formula, case, functional, remark, result
"SiCl2F/PtSi(011), Si-terminated, axes b < a < c", -, rev-vdW-DF2, -, shortest Si_ads–Si_surf distance 2.34 Å; internal F-Si bond length of the adsorbate 1.60 Å; maximum Si-Cl bond length within the adsorbate 2.06 Å
SiI on Si-terminated hexagonal MoSi2(10-11), -, rev-vdW-DF2, -, "shortest Si_ads–Si_surf distance 2.44 Å; d_min(Si–Mo), adsorbate Si to surface Mo 2.59 Å; internal Si-I bond length of the adsorbate 2.48 Å"
SiClF adsorbed on Si-terminated tetragonal WSi2(112), -, rev-vdW-DF2, -, "shortest Si_ads–Si_surf distance 2.28 Å; d_min(Si–W), adsorbate Si to surface W 2.52 Å; internal F-Si bond length of the adsorbate 1.62 Å; internal Si-Cl bond length of the adsorbate 2.08 Å"
SiCl2F adsorbed on Si-terminated ZrSi2(021) (axes c < a < b), -, rev-vdW-DF2, -, "shortest Si_ads–Si_surf distance 2.31 Å; d_min(Cl–Zr), adsorbate Cl to surface Zr 2.98 Å; internal F-Si bond length of the adsorbate 1.60 Å; maximum Si-Cl bond length within the adsorbate 2.11 Å"
SiIOH adsorbed on the Si-terminated Mo3Si(110) surface, -, rev-vdW-DF2, -, "shortest Si_ads–Si_surf distance 2.40 Å; d_min(Si–Mo), adsorbate Si to surface Mo 2.44 Å; d_min(I–Mo), adsorbate I to surface Mo 2.97 Å; internal O-H bond length of the adsorbate 0.97 Å; internal O-Si bond length of the adsorbate 1.65 Å; internal Si-I bond length of the adsorbate 2.66 Å"
SiH3Cl adsorbed on the Si-terminated TaSi2(10-12) surface, -, rev-vdW-DF2, -, "shortest Si_ads–Si_surf distance 2.63 Å; d_min(Si–Ta), adsorbate Si to surface Ta 2.70 Å; d_min(H–Ta), adsorbate H to surface Ta 1.90 Å; maximum Si-H bond length within the adsorbate 1.72 Å; internal Si-Cl bond length of the adsorbate 2.12 Å"
SiF2 adsorbed on the (010) surface of NiSi with mixed Ni/Si termination (lattice parameters b < a < c), -, rev-vdW-DF2, "some starts fell apart, so it may be short-lived", shortest Si_ads–Si_surf distance 2.36 Å; maximum F-Si bond length within the adsorbate 1.62 Å
SiHF adsorbed on Si-terminated C54-TiSi2(111), -, rev-vdW-DF2, -, "shortest Si_ads–Si_surf distance 2.51 Å; d_min(Si–Ti), adsorbate Si to surface Ti 2.53 Å; internal F-Si bond length of the adsorbate 1.62 Å; internal Si-H bond length of the adsorbate 1.50 Å"
SiCH3 adsorbed on Si-terminated CoSi2(111) precovered with 16.1 Si per nm², 1.12 nm² cell, rev-vdW-DF2, -, shortest Si_ads–Si_surf distance 2.45 Å; internal C-H bond length of the adsorbate 1.10 Å; internal C-Si bond length of the adsorbate 1.89 Å
adsorbed SiH3SiH2 on Mo(110) with preadsorbed Si at 10.7 atoms/nm², periodic surface cell of 1.12 square nanometres, rev-vdW-DF2, -, shortest Si_ads–Si_surf distance 2.35 Å; maximum Si-H bond length within the adsorbate 1.50 Å; Si-Si bond length of the adsorbed species 2.35 Å
"SiH3 adsorbed on the Si-precovered (12.8 nm⁻²), Co/Si-terminated (100) surface of CoSi", periodic surface cell of 1.17 square nanometres, rev-vdW-DF2, -, shortest Si_ads–Si_surf distance 2.35 Å; internal Si-H bond length of the adsorbate 1.50 Å